monoclinic RbAuSeS2 (C2/c), (001)-oriented surface, d_slab = 13.7 Å
functional: MS0
ionization energy: 5.18 eV

SnP2O6F2 (P-3), sheet, 1 layer
functional: r2SCAN+D3(BJ)
ionization energy: 9.04 eV

Ca2Hf3O8 (C2/m), (110) surface, 16.4 Å film
functional: HSE06
remark: doubtful: the run may have ended in a false, metastable or unconverged electronic or spin state
ionization energy: 7.04 eV

orthorhombic InRhO3 (Pnma), (001)-oriented surface, d_slab = 10.5 Å
functional: HSE03
ionization energy: 5.75 eV

monoclinic potassium dichloroiodate (C2/c), (001)-oriented surface, d_slab = 17.3 Å
functional: r2SCAN
ionization energy: 6.68 eV

tetragonal Pb3Sn2S3Se2 (I4mm), (110)-oriented surface, d_slab = 8.9 Å
functional: GAM
ionization energy: 4.14 eV

In5NAs3Sb (R3m), (11-20) surface, 6.3 Å film
functional: r2SCAN+SOC
ionization energy: 5.06 eV

monoclinic In3Ga3S2Te4 (Cm), 2D sheet, 3-layer stack
functional: revTPSS
ionization energy: 5.23 eV

trigonal Rb2LiIrH6 (P-3m1), (11-20)-oriented surface, d_slab = 5.9 Å
functional: PBEsol
ionization energy: 3.89 eV

cubic Fr3IrF6 (Fm-3m), (110)-oriented surface, d_slab = 6.8 Å
functional: r2SCAN
remark: doubtful: the cells may differ in a second way, such as a distortion that only some of them made, so their differences needn't come from the stated change
ionization energy: 3.41 eV

orthorhombic BaCaHgBi2 (Cmc2_1), (010)-oriented surface, d_slab = 9.3 Å
functional: HISS+SOC
ionization energy: 2.04 eV

orthorhombic SrNiF4 (Cmc2_1), (010)-oriented surface, d_slab = 21.5 Å
functional: LDA
remark: not the ground state
ionization energy: 5.24 eV

CdCoOS, (100)-oriented film, ~11 Å thick, indexed on the ordered crystal's axes, outermost Cd replaced by Ca
functional: HSE06
ionization energy: 5.07 eV

B2S2O9, sheet
functional: HSE06
ionization energy: 10.87 eV

BaTiSe3 (P3m1), (11-20) surface, 4.5 Å film
functional: MS2
ionization energy: 5.19 eV

monoclinic MgCd2STe2 (Cm), (010)-oriented surface, d_slab = 6.6 Å
functional: PBEsol+D3(BJ)
ionization energy: 5.52 eV

SnPtO4, 2D sheet
functional: LDA
ionization energy: 7.73 eV

PtTe, (101) film, about 14 Å thick, with Se for the outermost Te
functional: vdW-DF-cx
ionization energy: 5.22 eV

Cs3H2F (Immm), (001) surface, 6.5 Å film
functional: r2SCAN+D3(BJ)-ATM
ionization energy: 3.03 eV

monoclinic CdClI (P2_1/m), 2D sheet, 1 monolayer
functional: rVV10
ionization energy: 6.52 eV

rhombohedral HgZn4S2Te3 (R3m), (11-20)-oriented surface, d_slab = 4.1 Å
functional: LDA
ionization energy: 5.76 eV

tetragonal MgZn2Se3 (I-4m2), (100)-oriented surface, d_slab = 8.1 Å
functional: PBEsol
ionization energy: 5.90 eV

LiYI4 (P2/m), sheet, 2 layers
functional: mTASK
ionization energy: 6.86 eV

trigonal MgZn2O3 (P-3m1), (10-10)-oriented surface, d_slab = 5.2 Å
functional: r2SCAN+D3(BJ)
ionization energy: 5.12 eV